reaction C6H6* → cyclo[CCHCHCHCHCH]* + H* on Al-terminated Al3Ti(110)
functional: optB88-vdW//rev-vdW-DF2
remark: not checked against measurements
reaction energy (each species adsorbed separately): 0.48 eV

amorphous organosilicate dielectric (SiCOH) with a CH2 bridge fraction of 0.25 (model composition Si32C16O48H32), reaction Si-O + HF → Si-F + H-O of one molecule with one Si-O bond, representative scissile bond of 1.63 Å, attacked Si center 4-fold coordinated by O, departing O 2-fold by Si with a bond angle of 144°
functional: PBE0-D3(BJ) on r2SCAN+rVV10 geometries
remark: the same calculation in r2SCAN+rVV10 missed its lab check on reaction energies; the glass is a bond-switching model
reaction energy (from the free gas and the empty glass, negative if favourable): 0.68 eV

loss of one H atom from adsorbed RuO3(OH) to the Ru(10-11) surface, leaving RuO4* and H*
functional: r2SCAN+rVV10//rev-vdW-DF2
remark: this method puts whole depositions too far uphill; a bond is so stretched that an adsorbate may be little more than its pieces
reaction energy (each species adsorbed separately): -0.19 eV

borophosphosilicate glass (Si28B6P4O75, B:P:Si = 3:2:14), reaction Si-O + NH3 → Si-NH2 + H-O of one molecule with one Si-O bond, representative scissile bond of 1.61 Å, attacked Si center 4-fold coordinated by O, departing O 2-fold by Si with a bond angle of 150°
functional: PBE0-D3(BJ) on r2SCAN+rVV10 geometries
remark: the same calculation in r2SCAN+rVV10 missed its lab check on reaction energies; the glass is a bond-switching model
reaction energy (from the free gas and the empty glass, negative if favourable): 0.90 eV

the reaction IrH(PF3)4* → Ir(PF3)4* + H* on Ir(111)
functional: rev-vdW-DF2
remark: this method puts whole depositions too far uphill
reaction energy (each species adsorbed separately): -1.10 eV

bare IrO2(110) surface, etch step HBr(g) → Br (on 1 Ir) + H (on 1 O) (HBr splitting its H-Br bond, starting over Ir and O), in-plane supercell area: 1.20 nm2
functional: rev-vdW-DF2//r2SCAN+rVV10
remark: not checked against measurements
reaction energy (from the separated reactants to the product): -2.83 eV

the reaction CH2CN* + O* → CHCN* + OH* on Cu(111)
functional: rev-vdW-DF2
remark: not checked against measurements
reaction energy (each species adsorbed separately): 0.01 eV

reaction Si2* → 2 Si* on Ni/Si-terminated NiSi(111)
functional: RPBE//rev-vdW-DF2
remark: not checked against measurements; an adsorbate's atoms are at most weakly bonded to each other
reaction energy (each species adsorbed separately): -0.52 eV

hydroxylated α-cristobalite SiO2(101) with 4.9 single silanols per nm², reaction O-InMe2* + O3 → O-InMe(OOOMe)* (oxidant's insertion; following O-H* + InMe3 → O-InMe2* + CH4; the grafted In is bonded to one O and one OH of the surface), 1.63 nm² simulation cell
functional: rev-vdW-DF2//r2SCAN+rVV10
remark: not checked against measurements
reaction energy (from the separated reactants to the product): -2.39 eV
reaction energy (from the separated reactants to the product, at the best site found): -2.68 eV

amorphous Si3N4 surface with 4.3 NH2 nm⁻² and 4.3 NH nm⁻², reaction N-H* + SiHCl3 → N-SiHCl2* + HCl, 1.16 nm² periodic slab model
functional: ωB97M-V//r2SCAN+rVV10
remark: not checked against measurements; its edge-sharing tetrahedra may be unusually reactive; one patch of a glass that a learned potential made; the adsorbed by-product has given its proton to another atom; the slab has a lower form
reaction energy (from the separated reactants to the adsorbed products): -0.99 eV
desorption energy of the gaseous product: 0.79 eV

amorphous HfO2, reaction Hf-O + HF → Hf-F + H-O of one molecule with one Hf-O bond, at one 1.92 Å bond picked for a low transition state and for a low product, with the attacked Hf bonded to 7 O, and the leaving O to 2 Hf at an angle of 113° to the bond
functional: rev-vdW-DF2 on r2SCAN+rVV10 geometries
remark: the same calculation in r2SCAN+rVV10 missed its lab check on reaction energies; a learned potential made the glass; other bonds change too; the search is unsure in glasses with a metal; the molecule falls apart with no barrier; the attacked bond doesn't fully break
reaction energy (from the free gas and the empty glass, negative if favourable): -1.38 eV

CH2(ads) → CH(ads) + H(ads) on RhAl(110) with mixed Al/Rh termination
functional: RPBE//rev-vdW-DF2
remark: not checked against measurements
reaction energy (each species adsorbed separately): 0.10 eV